1. wurtzite-stannite Cu2CdGeS4 (Pmn21): r²SCAN+rVV10 net magnetization 0.00 Bohr magnetons per atom